| crystal | space group | system | method | result |
|---|---|---|---|---|
| Al3InP2Sb2 | R3m, no. 160 | (0001) plane strained biaxially by +1.5% | r2SCAN | E_strained − E_unstrained 4.989 meV atom⁻¹; average in-plane stress (tensile positive) 1.994 GPa |
| cobalt distannide (CoSn2) | Fm-3m, no. 225 | - | HSE06 | electronic DOS in a window of about ±0.4 eV centered on the Fermi energy 0.381 states/eV per atom |
| NbO-type tungsten mononitride | - | - | PBEsol | room-temperature resistivity 16.3 μΩ·cm |
| O6SbTeTl | P312, no. 149 | (0001) plane strained biaxially by -2% | r2SCAN | lowest zone-center optical phonon frequency (negative if imaginary) 46.06 1/cm; orientationally averaged electronic relative permittivity εr,∞ 3.430; directionally averaged long-wavelength refractive index 1.852; refractive index difference ne − no -0.061 |